Simulation summary

CaMgSn3O8 (P63mc) by r²SCAN => K_0 118 GPa